Simulation summary

orthorhombic silver aluminum oxide, (010) slab, terminated by O over AgAl, from the bulk band edges / DFT (r2SCAN) / electron affinity χ 5.12 eV
La3ONS2 (space group C2/m), sulfur monovacancy, Wyck. 4i, x/a = 0.37, y/b = 0, z/c = 0.52 / r²SCAN with HSE06 band edges (remark: further charges may be stable) / PL band width W(300 K) for hole capture by the +1 state 0.41 eV
rhombohedral lanthanum chromium oxide, (10-14) slab, terminated by O over LaCrO / r²SCAN+U / out-of-plane displacement of outer oxygen atoms (positive away from the slab centre) -0.25 Å
Sc11Nb3O24 (space group P1), scandium monovacancy, 1a site at (0.02, 0.8, 0.68) / r²SCAN with HSE06 band edges / charge-state transition level (2+/3+) referenced to the VBM 0.38 eV / charge-state transition level (2+/3+) under the CBM 4.42 eV / charge-state transition level (0/2+) referenced to the VBM 1.31 eV / charge-state transition level (0/2+) under the CBM 3.48 eV
Sc5TaC4 (space group C2/m) / DFT (r2SCAN) / V/N 14.8 Å³ per atom
CsK2Ho(PO4)2 (space group P-3m1), substitutional magnesium impurity at the holmium site / r²SCAN with HSE06 band edges (remark: further charges may be stable) / zero-phonon line for electron capture in charge state 0 5.00 eV / structural relaxation energy after a defect of charge 0 captures an electron 1.38 eV / mean energy of the phonons coupled to electron capture by a center of charge 0 72 meV / S (Huang–Rhys, lower bound) for e⁻ capture at q = 0 19.3 / classical electron capture barrier ΔEb (initial charge 0) 2.36 eV / PL peak position for radiative electron capture by the 0 charge state 3.61 eV
Nb0.733Ti0.267C (space group Fm-3m), random alloy / DFT (r2SCAN) / mixing energy per atom (ΔE_mix) -22.7 meV/atom / ΔH_mix/[x(1 − x)] -0.232 eV per shared site / calculated density 7.03 g/cm3 / departure of the cell volume from Vegard's law (positive if larger) 0.2 %
Sr2InTaO6 (space group C2/m), (001) slab, terminated by a half-occupied layer of In over O / DFT (r2SCAN) / surface energy γ 1.68 J/m²